Calculated properties

Crystal  Space group  Method  g(EF) [per eV per atom]
Ag₁₇Sr₂  #166  r2SCAN  0.25
Pb₂SrSb₂  #166  r2SCAN+rVV10  0.008
Sn₂LaSb₂  #63  r2SCAN+rVV10  0.32
Rh₂Ba₅O₉  #150  r2SCAN  0.40